First-principles data

crystal	case	theory	remark	result
a free-standing (010) film of 6 cation layers cut from monoclinic (P21/c) Hf0.5Zr0.5O2	Hf and Zr in alternate planes, with 2 H2O taken up on each face per 27 Å² cell	r2SCAN+rVV10	not checked against measurements	average bond length of 3-fold coordinated surface O 2.11 Å; average q_Bader of surface O bound to 3 cations -1.31 e; avg. M–OH bond length (surface OH, bound to 1 cation) 2.11 Å; net Bader charge averaged over surface OH units each bonded to 1 metal ion -0.69 e; average M–OH bond length for surface OH coordinated to 2 cations 2.14 Å; average Bader charge on surface OH groups coordinated to 2 metal atoms -0.68 e
nonpolar o-phase (Pbcn) HfO2 (110) film with 4 layers of metal ions and vacuum on both sides	Miller indices referred to a 4.9 × 5.7 × 5.2 Å cell, 3 H2O adsorbed per 39 Å² surface cell on each side	r2SCAN+rVV10	not checked against measurements	average bond length of 3-fold coordinated surface O 2.09 Å; average q_Bader of surface O bound to 3 cations -1.33 e; avg. M–OH bond length (surface OH, bound to 1 cation) 2.00 Å; net Bader charge averaged over surface OH units each bonded to 1 metal ion -0.66 e; average M–OH bond length for surface OH coordinated to 2 cations 2.13 Å; average Bader charge on surface OH groups coordinated to 2 metal atoms -0.69 e
isolated slab of 6 cation layers cut parallel to the (100) plane of β-Ga2O3 (space group C2/m)	indexed on a 12.2 × 3.0 × 5.8 Å cell, 2×1 cell, with 1 × (O added as a peroxide) on each face per 35 Å² cell	r2SCAN+rVV10	not checked against measurements	average bond length of 3-fold coordinated surface O 1.91 Å; average q_Bader of surface O bound to 3 cations -1.27 e; mean bond length of peroxide O bound to 1 cation (at the surface) 1.90 Å; mean Bader charge of peroxide O bound to 1 cation (at the surface) -0.64 e; mean bond length of peroxide O bound to 2 cations (at the surface) 1.95 Å; mean Bader charge of peroxide O bound to 2 cations (at the surface) -0.73 e
free-standing cubic (P-43m) ZrO2(111) slab with 5 cation layers	at +3% biaxial strain, bare, held to its symmetry	r2SCAN+rVV10	not checked against measurements; keeps its phase only while its symmetry is held	average metal–oxygen bond distance for O bonded to 3 cations at the positively poled surface 2.20 Å; mean Bader charge qB of μ_3-O at the surface on the positive side of the polarization -1.34 e; average metal–oxygen bond distance for O bonded to 4 cations at the positively poled surface 2.25 Å; mean Bader charge qB of μ_4-O at the surface on the positive side of the polarization -1.35 e